Calculated properties

Q: What does HSE06 ΔSCF on r²SCAN geometries give for Cl_O-Mg_Zr in monoclinic ZrO₂ (charge -1, on the O site with 3 Zr at 2.05 to 2.16 Å, atom: Cl with 1 Mg at 2.32 Å, 2 Zr at 2.46 to 2.54 Å and 6 O at 2.70 to 2.96 Å, part of the defect) (remark: such values missed their lab check, which had only other elements)?
A: The Cl 2p BE shift referenced to the chlorine-on-oxygen defect with charge +1 is -0.73 eV.

Task: estimate the PBEsol ΔSCF on r²SCAN geometries result for Cl_S-N_S in 2H-MoS₂ (2H polytype, at the measured lattice, charge 0, atom: Cl with 3 Mo at 2.52 Å, 1 N at 2.75 Å and 6 S at 3.18 to 3.19 Å, part of the defect) (remark: such values missed their lab check, which had only other elements).
Answer: Cl 2p BE shift referenced to the chlorine-on-sulfur defect with charge +1 -0.91 eV

Task: estimate the PBEsol ΔSCF on r²SCAN geometries result for Cl_C-v_C in 4H-SiC (4H polytype, charge +3, on the C site with 4 Si at 1.89 Å and the C site with 4 Si at 1.88 to 1.90 Å, atom: Cl with 4 Si at 2.24 to 2.61 Å, part of the defect) (remark: such values missed their lab check, which had only other elements).
Answer: Cl 2p BE shift referenced to the chlorine-on-carbon defect with charge +3 -0.35 eV

Q: What does r²SCAN ΔSCF give for As_Te-Cl_Te in zinc-blende CdTe (charge 0, atom: Cl with 3 Cd at 2.76 to 2.80 Å, part of the defect) (remark: such values missed their lab check, which had only other elements)?
A: The Cl 2p BE shift referenced to the chlorine-on-tellurium defect with charge +1 is -0.25 eV, the Cl 2p initial-state CLS vs. Cl_Te (q = +1) is -0.34 eV and the core-hole screening contribution to the Cl 2p binding-energy shift with respect to substitutional Cl_Te with charge +1 is 0.09 eV.

Task: estimate the PBEsol ΔSCF on r²SCAN geometries result for Cl_Se-In_Zn in sphalerite ZnSe (charge 0, atom: Cl with 3 Zn at 2.37 to 3.02 Å and 1 In at 2.94 Å, part of the defect) (remark: such values missed their lab check, which had only other elements).
Answer: Cl 2p BE shift referenced to the chlorine-on-selenium defect with charge +1 -1.06 eV